- low quartz (SiO2), N–C defect pair (N_O–C_Si), q = -1: r2SCAN mean Bader charge on 2 Si atoms at 3.2 Å from the defect centre 3.23 e, q_Bader(O) for one atom 3.3 Å from the defect center -1.62 e, q_Bader(O) for one atom 3.4 Å from the defect center -1.62 e, q_Bader(O) for one atom 3.5 Å from the defect center -1.62 e, q_Bader(O) for one atom 3.6 Å from the defect center -1.62 e, q_Bader(O) for one atom 3.8 Å from the defect center -1.62 e
- clean CoSi2(111) surface with Si–Co–Si trilayer termination, surface Si atom (bonded to 3 Co and 3 Si, and to N of the adsorbate; level with the adsorbate-free surface's top heavy atom) beside intact adsorbed tBuNH2, surface coverage 0.91 nm⁻²: r²SCAN on r²SCAN+rVV10 geometries ground-state q_Bader(Si) 0.86 e, Bader atomic charge q(Si) in the core-hole final state, hole charge counted 0.01 e
- amorphous Si3N4 with areal densities of 4.3 × 10¹⁴ NH2/cm² and 4.3 × 10¹⁴ NH/cm², Si atom (bonded to 3 Cl and Si) of intact adsorbed Si2Cl6, surface coverage 0.86 nm⁻²: r²SCAN on r²SCAN+rVV10 geometries (remark: one small patch, and a learned potential made the glass; the surface is metastable, as it has a lower form) ground-state q_Bader(Si) 2.02 e, Bader atomic charge q(Si) in the core-hole final state, hole charge counted 1.36 e, Bader electrons gained by the adsorbate upon core-hole creation (overestimates the charge transfer) 0.13
- bare Si(100), with buckled dimers (p(2×2)), surface Si atom (bonded to 3 Si, and to F of the adsorbate; 0.3 Å below the adsorbate-free surface's top heavy atom; one of 2 alike) beside reacted F2 (split into 2 × F (on Si)), coverage 0.85 per nm²: r²SCAN on r²SCAN+rVV10 geometries (remark: other products may be lower) ground-state q_Bader(Si) 0.85 e, Bader atomic charge q(Si) in the core-hole final state, hole charge counted -0.24 e, highest minus lowest initial-state Si 2p3/2 core-level shift (CLS) among like atoms 0.26 eV